Simulation summary

rhombohedral In2AlCrO6 (space group R3), for T = 300 K | r2SCAN+U | median free path (heat carriers): 120 nm | median speed (heat carriers): 3.7 km/s | median lifetime (heat carriers): 27 ps
cubic Be4TeO7 (space group F-43m) | r²SCAN | highest phonon frequency: 1022 cm-1 | highest longitudinal phonon frequency at gamma: 1022 cm-1 | mean phonon frequency: 563 cm-1 | Debye temperature of the mean phonon frequency: 1079 K | widest phonon gap: 31 cm-1 | zero point energy: 104.6 meV/atom